Q: What does r2SCAN + T-matrix and Boltzmann transport give for a Cd-for-C substitution in zinc-blende CSi (charge +4, no free-carrier scattering, 1e20 defects/cm³) (remark: this method missed its lab check on dopants that give free carriers; the defect's scattering is probably a little low)?
A: The mean phonon-defect scattering rate from the force-constant change alone (2 THz) is 1.0 ns⁻¹, the mean phonon-defect scattering rate from the force-constant change alone (3 THz) is 320 ns⁻¹, the mean phonon-defect scattering rate from the force-constant change alone (4 THz) is 21 ns⁻¹, the mean phonon-defect scattering rate from the force-constant change alone (6 THz) is 33 ns⁻¹, the mean phonon-defect scattering rate from the force-constant change alone (8 THz) is 140 ns⁻¹ and the mean phonon-defect scattering rate from the force-constant change alone (12 THz) is 150 ns⁻¹.